Simulation summary

- CaTlI3 in R3c: HSEsol mean atomic volume 42.2 Å³ per atom
- K4BaAs2 in P-4m2: PBE formation energy per atom -0.34 eV atom⁻¹
- Al3AgNi2Lu3 in P-62m, non-spin-polarized: r²SCAN calculated density 8.48 g/cm³, energy of cohesion 4.50 eV atom⁻¹, total density of states (TDOS) at E_F 0.661 per eV per atom
- Li2O in Fm-3m: r2SCAN0 formation energy per atom -2.01 eV atom⁻¹; vs experiment: formation enthalpy = -598.3 kJ/mol (cubic, 298 K)
- InZrCu2 in Fm-3m: r²SCAN net magnetization 0.00 μB per atom
- Mn4NiRh2Pd in I4/mmm: r²SCAN calculated density 8.83 g/cm³, decomposition energy ΔE_d (compound minus competing phases) 23 meV/atom, energy of cohesion 4.48 eV atom⁻¹, total density of states (TDOS) at E_F 0.27 per eV per atom
- K2SrSnI6 in R3: r²SCAN net magnetization 0.00 μB per atom
- PdMnSi in P-62m: r²SCAN formation energy per atom -0.52 eV atom⁻¹
- ReAgO4 scheelite: PBE formation energy per atom -1.29 eV atom⁻¹; vs experiment: formation enthalpy = -176 kcal/mol (298 K)
- Na5Mn6Sb4As2 in I4/mmm: PBE formation energy per atom -0.23 eV atom⁻¹
- TaBaLiSe4 in I-4: PBE mean atomic volume 31.2 Å³ per atom
- AlO2H in Fdd2: HSE06 net magnetization 0.00 μB per atom